K2BaCd2Te4 (space group C2/m)
functional: HISS
remark: doubtful
harmonic average of the effective mass of holes over crystal directions: 0.667 m0

Mg4SiGeO8 (space group F-43m)
functional: SevenNet-0+D3(BJ) (machine-learned potential)
v<sub>t</sub> (polycrystal): 5.098 km/s
Debye characteristic temperature from elastic data: 787.4 K

In3Te4 (space group R-3m), B substituting for Te (3-fold site), 1 in 16
functional: r²SCAN+D3(BJ)
unit-cell edge length a: 4.260 angstrom
cell parameter along the c axis: 40.91 angstrom
mean dopant-site bond length (CN = 3): 2.274 angstrom
volumetric strain based on volume per atom: -0.969 %

yttrium gold silicide (YAuSi), slab model of the (001) surface, thickness: approx. 12 Å, indexing: ordered cell
functional: WC
work function φ: 2.66 eV

WMoS<sub>2</sub>Te<sub>2</sub> (space group No. 11), Sb<sub>Mo</sub>, 1/4 substitution
functional: optB88-vdW
electronic density of states near the Fermi level (within about 0.4 eV): 0.385 states/eV per atom

PdCu<sub>3</sub> intermetallic, slab model of the (100) surface, ~7 Å thick, outermost Cu replaced by Zn
functional: LDA
theoretical band gap: 0.00 eV

Sc4InGaN2 (space group P-6m2), (11-20) surface, 4.8 Å film
functional: HSE06
electronic density of states near the Fermi level (within about 0.2 eV): 0.421 states/eV per atom

IrCu<sub>6</sub> intermetallic (space group No. 2)
functional: HSE06
theoretical band gap: 0.00 eV

Ga<sub>5</sub>N<sub>4</sub>P (space group No. 160)
functional: r²SCAN+D4+SOC
electronic density of states near the Fermi level (within about 0.4 eV): 0.048 states/eV per atom

Hf<sub>3</sub>TiSe<sub>4</sub>Te<sub>4</sub> (space group No. 156), As<sub>Se</sub> (site 3 of 4), 1/12 substitution
functional: r²SCAN+D3(BJ)
unit-cell edge length a: 3.795 angstrom
cell parameter along the c axis: 25.90 angstrom
mean dopant-site bond length (CN = 3): 2.596 angstrom
volumetric strain based on volume per atom: -0.453 %

lithium palladium antimonide (Li<sub>2</sub>PdSb) (space group No. 216)
functional: WC
electronic density of states near the Fermi level (within about 0.4 eV): 0.314 states/eV per atom

cadmium mercury sulfide (CdHg<sub>2</sub>S<sub>3</sub>) (space group No. 44), (010) face, 12.4-Å-thick slab
functional: HSE06
surface formation energy: 0.21 J/m^2

lithium iridium silicide (Li<sub>2</sub>IrSi<sub>3</sub>) (space group No. 194)
functional: MACE-MPA-0 (machine-learned potential)
remark: without LO-TO splitting
highest Γ-point phonon frequency: 381 1/cm

Sc<sub>2</sub>Cu<sub>4</sub>AlGa<sub>5</sub> intermetallic (space group No. 65)
functional: HSE06
electronic density of states near the Fermi level (within about 0.4 eV): 0.244 states/eV per atom
highest Γ-point phonon frequency of the simulation cell: 419.3 1/cm

WMo<sub>4</sub>S<sub>4</sub>Se<sub>6</sub>, As<sub>S</sub> (site 4 of 4) in a sheet, x_As = 25%
functional: WC
remark: doubtful
total magnetization of the cell: 0.001 μ_B
maximum site-projected spin moment: 0.000 μ_B

GaAl<sub>2</sub>N<sub>2</sub>P (space group No. 156), Mg<sub>Al</sub> (site 3 of 4), 1/16 substitution
functional: MS0
electronic density of states near the Fermi level (within about 0.4 eV): 0.052 states/eV per atom